First-principles data

formula & symmetry & system & theory & film's refractive index n at 633 nm & film's extinction coefficient k at 633 nm \\
\hline
Mg$_2$ZnP$_2$ & P3m1, No. 156 & gap: G0W0, wavelength: 633, pitch: 285, height: 316 & r2SCAN with the gap of G0W0 from r2SCAN, with independent particles & 3.24 & 0.00 \\